Simulation summary

formula & space group & system & functional & remark & density of electronic states g(E) within roughly 0.2 eV on either side of the Fermi level [states/eV per atom] \\
\hline
(1 0 0) TiAgAl$_{2}$ surface & I-4m2 & 9.7 Å film & r2SCAN meta-GGA & - & 0.893 \\
(1 0 0) SrCa$_{2}$Pd$_{2}$ surface & P4/mbm & 3.9 Å film & TM & doubtful & 0.408 \\